Computed values

4H-SiC, B$_{C}$–O$_{i}$, 4H polytype, charge -1, Cs symmetry, local vibrational mode: the highest of 2, shared by the defect's O and B by r2SCAN => harmonic vibrational frequency 1267 cm⁻¹, harmonic local-mode frequency with boron-10 substituted for the defect's boron-11 atom 1285 cm⁻¹, harmonic wavenumber after ¹⁶O → ¹⁸O isotopic substitution of the defect's oxygen 1223 cm⁻¹, harmonic frequency with one ²⁸Si atom 1.58 Å from the defect's O replaced by ³⁰Si 1264 cm⁻¹
wurtzite ZnO [P63mc], Co on Zn's site, charge +1, spin 2, about Cs symmetry, nucleus: Zn with 4 O at 1.96 to 2.03 Å, 3.23 Å from the atom with the most spin, mean of 2 alike by PBEsol on HSE06 geometries (remark: not a gapped ground state in this method) => C$_{Q}$(⁶⁷Zn) 9.99 MHz, Voronoi spin population of the atom 0.010 electrons